Computed values

In₂TeS, point defect F(S) in a sheet, 1 in 9 by HSE06 -> calculated largest energy gap near the Fermi level 1.001 eV, total spin magnetic moment of the cell 1 Bohr magnetons, largest atomic spin magnetic moment 0.038 Bohr magnetons
La₈PtGe₅ (space group I4̄, No. 82), neutral point defect V(La) (9-fold site), 28-atom cell by AM05 -> calculated HOMO-LUMO gap 0.000 eV
strontium peroxide (SrO₂) (space group Immm, No. 71) by optB88-vdW -> calculated minimum vertical band gap 2.485 eV
Ga₆P₄AsSb (space group Pm, No. 6), neutral point defect V(P) (site 2 of 4), 24-atom cell, from the pure elements by vdW-DF-C09 (remark: doubtful: it includes the strain energy of another functional's geometry) -> defect formation energy 2.54 eV